Computed values

compound	space group	case	theory	result
trigonal Cu$_3$NiSi$_2$Sr$_2$ (11$\bar{2}$0)	P3m1, #156	4.1 Å thick	r2SCAN	N(E) within ~0.2 eV of E$_F$ 0.584 states/eV per atom
Hf3AuN	Pm-3m	neutral Au vacancy, 40-atom cell	MVS	N(E) within ~0.4 eV of E$_F$ 0.470 states/eV per atom